First-principles data

With B2GP-PLYP-D3(BJ)//ωB97X-D3(BJ), we obtain for the gas-phase dissociative ionization e⁻ + SiMe3(SMe) → SiMe2(SMe)⁺ + CH3 + 2 e⁻ (remark: not checked against measurements) a thermochemical onset at 0 K of 9.75 eV. Calculations on an In atom (bonded to 5 O; 2.69 Å from the defect) at an O vacancy holding two H (charge +2; as one H on metal and a hydroxyl; the missing O was bonded to 3 Ga; nearest metals Ga at 1.8 Å, Ga at 2.4 Å, Ga at 2.8 Å, Ga at 2.9 Å and Ga at 3.1 Å) in amorphous InGaZnO_x (In/Ga/Zn molar ratio 1/4/1) with r2SCAN meta-GGA (remark: such values missed their lab check, which had only other elements; a learned potential made the glass) yield a QCC C_Q for In-115 of -236 MHz and a quadrupole asymmetry parameter η of 0.54. Calculations on a Ga atom (bonded to 4 O; 3.59 Å from the defect) at interstitial H (charge -1; as H on metal; nearest metals Ga at 1.6 Å, Zn at 1.8 Å, Ga at 3.0 Å, Ga at 3.3 Å and Zn at 3.4 Å) in amorphous In-Ga-Zn oxide (In:Ga:Zn = 1:3:2) with LAK on r²SCAN geometries (remark: such values missed their lab check; a learned potential made the glass; usually not the lowest form at this charge) yield a ⁷¹Ga C_Q of -19.7 MHz. With HSE06 ΔSCF on r²SCAN+rVV10 geometries, we obtain for an N atom (in C12H34N4Zr; bonded to 2 C and Zr; one of 2 alike) of reacted Zr(NEtMe)4 (turned into C12H34N4Zr (with H2 from the slab, on O)) on amorphous SiO2 with 4.1 OH groups/nm² (surface coverage 0.69 nm⁻²) (remark: not checked against measurements; one small patch, and a learned potential made the glass; the surface is metastable, as it has a lower form; other products may be lower) a N 1s photoemission binding-energy shift ΔE_b from the N site bonded to 2 C and Zr in an isolated TEMAZr molecule of 1.17 eV. Calculations on the reaction cyclo[C(C)CCHCHCHCH]* → CCHCHCHCHCC* on Ru(10-15) with optB88-vdW//rev-vdW-DF2 (remark: the same calculation in rev-vdW-DF2 missed its lab check) yield a reaction barrier measured from the adsorbed reactant of 0.86 eV. Calculations on the aqueous cleavage of the Si-O bond of Si(CH3)-O at a corner of the cage Si4O6, whose other corners bear H (a cluster model of a low-k organosilicate) by H3PO4 (3 further explicit waters, etchant at 1 mol/L, associative path) with LC-ωPBE-D3(BJ)/SMD//B3LYP-D4 (remark: this method missed its lab check) yield an activation free energy at 25 °C (largest rise from the reactants or any earlier minimum) of 65.7 kJ/mol and a log10 k (Eyring, per bond, k in s⁻¹, 25 °C, 1 M etchant) of 1.3. With HSE06 on r²SCAN geometries, we obtain for an O atom (bonded to 2 Ga and 2 Zn; 3.61 Å from the defect) at an O vacancy holding one H (charge -1; as H on metal; the missing O was bonded to 3 Ga; nearest metals Ga at 1.9 Å, Ga at 1.9 Å, Ga at 2.3 Å, Zn at 3.2 Å and Ga at 3.3 Å) in a-GaZnO (Ga:Zn = 2:1) (remark: such values missed their lab check; a learned potential made the glass; metals trap two of the electrons, and in HSE06 such forms are almost never as stable as charge +1; the sign means little, as η is near 1) a C_Q (e²qQ/h) of ¹⁷O of -3.10 MHz. With TASK on r²SCAN geometries, we obtain for the P-4m2 phase of Si3Ge with boron substituted for 2.08% of its germanium atoms (2.5×10²⁰ dopants per cm³) (ordered alloy, periodic dopants in charge state q = 0, undoped lattice parameters from r2SCAN, w/o SOC) (remark: the same calculation in HSE06 missed its lab check) a rigid-band optical mass of the undoped host at the same hole density of 0.286 m₀ and a bare plasma energy for the same number of holes in the rigid bands of the undoped host of 1.10 eV. With LC-ωPBE-D3(BJ)/SMD//B3LYP-D4, we obtain for the aqueous cleavage of the Ge-O bond of GeF3-OSiH3 (a cluster model of SiGe's oxide) by OH⁻ (3 further explicit waters, etchant at 1 mol/L, associative path) (remark: this method missed its lab check; no saddle was found, so a constrained structure stands in for it; in ωB97M-V/SMD it lies below a neighboring minimum, so is no barrier from that side) a relative Gibbs energy of TS1 (Ge-O bond forming and H transfer, 25 °C, separated reactants taken as zero) of 38.5 kJ/mol. With PBEsol ΔSCF on r²SCAN+rVV10 geometries, we obtain for a surface Zr atom (bonded to 8 O; 1.6 Å below the adsorbate-free surface's top heavy atom) beside reacted acetylacetone (enol) (split into C5H7O2 (on Zr) and H (on O)) on ZrO2(-111) (monoclinic, hydroxylated, bridging OH at 4.5 nm⁻²) (surface coverage 0.75 nm⁻²) (remark: its lab check passed, but had no case like this; other products may be lower; less sure for a transition metal in a compound) a Zr 3d5/2 binding energy shift relative to the substrate peak of 0.30 eV. With r²SCAN+rVV10, we obtain for single Bi adatom on suspended monolayer 1H (trigonal prismatic) MoS2 with one Mo site occupied by Nb (remark: not checked against measurements; assumes that the spin changes freely) an E_b for penetration through the sheet, from the landing site of 7.82 eV. Calculations on the gas-phase reaction TaO(NMe2)3 → TaO(NMe2)2 + NMe2 with a collision-limit estimate on CCSD(T)//PBE0-D3(BJ) (remark: not checked against measurements) yield an upper limit of log10 k∞ (k∞ in s⁻¹) at 200 °C of -22.2, an upper limit of log10 k∞ (k∞ in s⁻¹) at 300 °C of -14.9 and an upper limit of log10 k∞ (k∞ in s⁻¹) at 400 °C of -9.7. Calculations on a freestanding polar orthorhombic (Pmn2_1) HfO2 (101) slab with 6 cation layers (indexed on a 3.4 × 5.1 × 3.8 Å cell, 1×2 cell, with 1 × (O²⁻ added on the positive face and O²⁻ taken off on the negative face) per 52 Å² cell) with one-shot HSE06 on r²SCAN+rVV10 orbitals and geometries (remark: not checked against measurements) yield a relative energy of the parent bulk polymorph, referenced to bulk monoclinic P21/c of 136.2 meV per cation. With r²SCAN+rVV10//rev-vdW-DF2, we obtain for H loss from CH3OH* to give CH2OH* and H* on the Si-terminated (10-11) facet of hexagonal-phase MoSi2 (remark: not checked against measurements; the surface itself rearranges) a reaction energy with each species adsorbed separately of -0.39 eV. Calculations on the aqueous cleavage of the Ge-Ge bond of Ge(SiH3)2(OH)-GeH3 (a cluster model of SiGe) by HF2⁻ (3 further explicit waters, etchant at 1 mol/L, direct path with no adduct) with r²SCAN-D4/SMD//B3LYP-D4 (remark: this method missed its lab check; ωB97M-V's barriers for Ge and SiGe are far above those from measured etch rates) yield an activation free energy at 25 °C (largest rise from the reactants or any earlier minimum) of 126.7 kJ/mol and a log10 k (Eyring, per bond, k in s⁻¹, 25 °C, 1 M etchant) of -9.4. With ωB97X-D3(BJ), we obtain for gaseous Ta(tBu)Cl4⁻ (doublet, anion of: (tert-butyl)tetrachlorotantalum) a maximum Cl–Ta–Cl valence angle of 171 deg.